When Rb2(O2)Br [No. 12] is calculated with r²SCAN+rVV10, the closest O–O contact distance is 1.33 Å, the closest Rb–O contact distance is 2.88 Å and the closest Rb–Br contact distance is 3.39 Å.